monoclinic Sr₃Th₂PuN₆ (space group C2/m, monoclinic)
functional: r2SCAN shifted to the HSE06 gap
refractive index n for 589 nm light polarised at 51° to the c axis: 2.63
refractive index n at 32° from [100] (λ = 589 nm): 2.77
refractive index nb at 589 nm: 3.03

K2UOS3 (space group Immm)
functional: r2SCAN+rVV10 shifted to the HSE06 gap
index of refraction along a at a wavelength of 589 nm: 2.32
refractive index nb at 589 nm: 3.33
refractive index along the c axis at 589 nm: 3.03

monoclinic Cs₂Ac₂PaS₆ (space group C2/m, monoclinic)
functional: r2SCAN+rVV10 shifted to the HSE06 gap
n(589 nm, E ⊥ ab): 2.00
refractive index nb at 589 nm: 2.21
index of refraction along a at a wavelength of 589 nm: 2.23

monoclinic Na₂SmTbSe₄ (space group P2/m, monoclinic)
functional: r2SCAN+rVV10 shifted to the HSE06 gap
n(589 nm, E ⊥ ab): 2.43
refractive index nb at 589 nm: 2.62
index of refraction along a at a wavelength of 589 nm: 2.62

monoclinic KNiPdBr₆ (space group C2, monoclinic)
functional: r2SCAN+U+rVV10 shifted to the HSE06 gap
refractive index n for 589 nm light polarised at 11° to the c axis: 2.26
refractive index n at 13° from [100] (λ = 589 nm): 2.51
refractive index nb at 589 nm: 2.74

rhombohedral Sb₂TeSe₂ (space group R3m, rhombohedral)
functional: r2SCAN+rVV10 shifted to the HSE06 gap
ordinary-ray index of refraction at a wavelength of 589 nm: 5.12
refractive index along the c axis at 589 nm: 6.34

monoclinic RbCr₃S₅ (space group C2/m, monoclinic)
functional: r2SCAN shifted to the HSE06 gap
refractive index n at 7° from [100] (λ = 589 nm): 2.94
refractive index n for 589 nm light polarised almost normal to the a–b plane: 3.03
refractive index nb at 589 nm: 3.17

orthorhombic Rb₂Au₂ZrTe₄ (space group C222, orthorhombic)
functional: r2SCAN+rVV10 shifted to the HSE06 gap
index of refraction along a at a wavelength of 589 nm: 3.39
refractive index nb at 589 nm: 3.45
refractive index along the c axis at 589 nm: 3.31